Mg3HgS4 (magnesium mercury sulfide) (Cmmm) by optB88-vdW (remark: doubtful: the gap is so narrow that the bands may be inverted) -> hole effective mass m_h* harmonically averaged over directions 0.485 m₀
Cs2AgCl (P4/mmm) by MGGAC -> hole effective mass m_h* harmonically averaged over directions 0.340 m₀
Cl2 H1 Tl1 (R-3m) by mBJ -> hole effective mass m_h* harmonically averaged over directions 3.594 m₀
KLaBaF6 (potassium lanthanum barium fluoride) (P3) by LDA (remark: doubtful) -> hole effective mass m_h* harmonically averaged over directions 2.051 m₀
Cd2 Hg1 Mg2 Se1 Te4 (Cm) by r2SCAN -> hole effective mass m_h* harmonically averaged over directions 0.285 m₀, maximum zone-centre phonon frequency ω_max of the modelled cell 279.4 cm^-1, mixing energy relative to Cd4HgSeTe4 and Mg4HgSeTe4 in the Imm2 structure 1.652 meV per atom
CeSn3O8 (cerium tin oxide) (Pm-3m) by r2SCAN -> hole effective mass m_h* harmonically averaged over directions 1.514 m₀
Be2 Mg1 S1 Se3 Zn1 (Cm) by r²SCAN+D3(BJ)-ATM -> hole effective mass m_h* harmonically averaged over directions 0.445 m₀, maximum zone-centre phonon frequency ω_max of the modelled cell 527.1 cm^-1, mixing energy relative to MgBe2ZnSe4 and MgBe2ZnS4 in the P-42m structure 7.495 meV per atom
Be2 Se1 Te1 (I-42d) by r2SCAN -> hole effective mass m_h* harmonically averaged over directions 0.423 m₀
Sr2Mg2SeS3 (Pmm2) by optB88-vdW -> hole effective mass m_h* harmonically averaged over directions 0.579 m₀
Li2TiO3 (lithium titanium oxide) (Cmmm) by WC -> hole effective mass m_h* harmonically averaged over directions 1.387 m₀
BaTiP2S8 (P-3) by MGGAC -> hole effective mass m_h* harmonically averaged over directions 1.112 m₀
Al3 Ga1 S1 Se1 Te2 (Cm) by HSE06+D3(BJ) -> hole effective mass m_h* harmonically averaged over directions 0.459 m₀, polycrystalline shear modulus in the Voigt-Reuss-Hill approximation 19.29 GPa, VRH Young's modulus 48.21 GPa, maximum zone-centre phonon frequency ω_max of the modelled cell 471.5 cm^-1, VRH Poisson's ratio 0.250
Rb3KSe2 (P-4m2) by r2SCAN -> hole effective mass m_h* harmonically averaged over directions 2.659 m₀
Fe2 Li3 Nb3 Os1 Sn3 (Imm2) by mBEEF (remark: doubtful) -> hole effective mass m_h* harmonically averaged over directions 0.754 m₀
VH4O2BrCl (Cm) by PBEsol+SOC (remark: not the ground state) -> hole effective mass m_h* harmonically averaged over directions 3.378 m₀, highest spin moment of any atom 2.607 Bohr magnetons, largest magnitude of the atomic orbital moment μ_L 0.024 Bohr magnetons
Rb2ZnCl4 (rubidium zinc chloride) (I4/mmm) by rSCAN -> hole effective mass m_h* harmonically averaged over directions 0.942 m₀